Calculated properties

Q: What does r²SCAN + SOC give for K2ZrO6H6 (space group R-3)?
A: The valence spin splitting is 0.00 meV, the valence spin splitting coefficient α is 0.00 eV Å, the conduction spin splitting is 0.00 meV and the conduction spin splitting coefficient α is 0.00 eV Å.